First-principles data

tetragonal Co2TiZn [P4/mmm] | r²SCAN | reflectance (450 nm) 52 % | reflectance (550 nm) 56 % | reflectance (633 nm) 59 % | reflectance (650 nm) 59 %
cubic C3NTi4 [Pm-3m] | r²SCAN | reflectance (450 nm) 46 % | reflectance (550 nm) 40 % | reflectance (633 nm) 39 % | reflectance (650 nm) 39 %
Zr4Bi3 [I-43d] | r²SCAN | reflectance (450 nm) 41 % | reflectance (550 nm) 44 % | reflectance (633 nm) 47 % | reflectance (650 nm) 48 %
Nb4C2PS [P-6m2] | r²SCAN | reflectance (450 nm) 45 % | reflectance (550 nm) 48 % | reflectance (633 nm) 53 % | reflectance (650 nm) 56 %
tetragonal CaGa4Y [I-4m2] | r²SCAN | reflectance (450 nm) 41 % | reflectance (550 nm) 42 % | reflectance (633 nm) 45 % | reflectance (650 nm) 45 %
tetragonal InLi4Rh2Tl [P-4m2] | r²SCAN | reflectance (450 nm) 53 % | reflectance (550 nm) 63 % | reflectance (633 nm) 67 % | reflectance (650 nm) 68 %
orthorhombic NiPtSi4Y2 [Amm2] | r²SCAN | reflectance (450 nm) 44 % | reflectance (550 nm) 49 % | reflectance (633 nm) 50 % | reflectance (650 nm) 50 %
tetragonal AgLa2Rh2 [P4/mbm] | r²SCAN | reflectance (450 nm) 53 % | reflectance (550 nm) 55 % | reflectance (633 nm) 57 % | reflectance (650 nm) 57 %